When KYI4 in C2/m, no. 12 is calculated with r2SCAN+rVV10, the Bader volume averaged over K sites is 23.0 Å3, the Bader volume averaged over Y sites is 16.1 Å3 and the Bader volume averaged over I sites is 53.5 Å3.

When Mg8Sn2Bi in C2/m is calculated with DFT (r2SCAN), the L* is 87, the CIELAB a* is 1, the CIELAB b* (+ yellow, − blue) is -1 and the chroma C* is 1.

When Ta3GaC in Cmcm, no. 63 is calculated with DFT (r2SCAN), the reflectivity (450 nm) is 46 %, the reflectivity (550 nm) is 51 %, the reflectivity (633 nm) is 54 % and the reflectivity (650 nm) is 55 %.

We ran DFT (r2SCAN) on ZrFe6Ge4 in R-3m, no. 166 and found that its zirconium 4d occupation number per atom is 3.4, its mean energy of the filled zirconium 4d states measured from the Fermi level is -2.77 eV, its iron 3d occupation number per atom is 6.8, its mean energy of the filled iron 3d states measured from the Fermi level is -3.08 eV, its germanium 4s occupation number per atom is 1.4 and its mean energy of the filled germanium 4s states measured from the Fermi level is -9.81 eV.

When NaHF2 in R-3m is calculated with DFT (r2SCAN), the Bader volume averaged over Na sites is 8.1 Å3, the Bader volume averaged over H sites is 0.9 Å3 and the Bader volume averaged over F sites is 18.4 Å3.

When La2NiPaS5 in Cmc2_1, no. 36 is calculated with DFT (r2SCAN), the Bader volume averaged over La sites is 20.6 Å3, the Bader volume averaged over Ni sites is 12.8 Å3, the Bader volume averaged over Pa sites is 19.8 Å3 and the Bader volume averaged over S sites is 24.7 Å3.

We ran GW (G₀W₀@r2SCAN) on Rb3NaBe2F8 in P-3m1, no. 164 and found that its computed bandgap energy is 11.83 eV.

When La2Mg6Ga3 in P-62m, no. 189 is calculated with DFT (r2SCAN), the real dielectric function ε_1(633 nm) is -5.1 and the optical dielectric constant (imaginary part, 633 nm) is 21.